Formula & Space group & Case & Theory & Result \\
\hline
(001)-oriented tetragonal Th$_3$Sn$_2$S$_3$ surface & I4/mmm, no. 139 & - & r²SCAN+rVV10 & surface energy σ 0.92 J m⁻² \\
(201)-oriented monoclinic ScSbTe$_2$I$_2$ surface & C2/m, no. 12 & - & r²SCAN+D4 & surface energy σ 0.13 J m⁻² \\
rhombohedral CdGa$_4$ON$_4$ & R3m, no. 160 & temperature: 300 & DFT-r2SCAN & κ$_L$ along the highest-κ direction at room temperature (r2SCAN, BTE) 67.16 W/(m K); mean κ$_{lat}$ at room temperature with no phonon–isotope scattering (r2SCAN phonon BTE) 56.67 W/(m K); proportion of heat-carrying phonon scattering due to four-phonon interactions in an r2SCAN BTE calculation at room temperature 7.3 %; Λ at κ$_{cum}$/κ$_L$ = 0.5 (r2SCAN phonon BTE, 300 K) 91.5 nm; κ$_L$ along a at room temperature (BTE, r2SCAN) 67.16 W/(m K); component of the lattice thermal conductivity tensor along b at room temperature (DFT-r2SCAN, BTE) 67.16 W/(m K) \\
tetragonal TaV$_4$C$_5$ & I4/m, no. 87 & - & DFT-r2SCAN & bulk modulus 313 GPa \\
(001)-oriented tetragonal Sr$_3$Sn$_2$O$_5$S$_2$ surface & I4/mmm, no. 139 & - & r²SCAN+rVV10 & surface energy σ 0.36 J m⁻² \\
Mn$_3$NiN antiperovskite & - & - & DFT-r2SCAN & maximum atomic magnetic moment μ$_{max}$ 3.08 μ_B; μ_0M_s 0.00 T; spin polarization ratio at the Fermi energy (absolute value) 0.00 %; lowest energy among non-FM spin configurations, referenced to FM -42 meV per magnetic atom \\
triclinic RbHfF$_5$ & P$\bar{1}$, no. 2 & - & PBE0 & electronic dielectric constant 2.25; lowest optical phonon frequency at Γ 36 1/cm; highest zone-centre phonon wavenumber with the longitudinal-optical (LO) correction 591 1/cm \\
tetragonal LiAlTe$_2$ & I$\bar{4}$2d, no. 122 & - & r²SCAN+rVV10 & ΔE$_f$ -0.83 eV/atom \\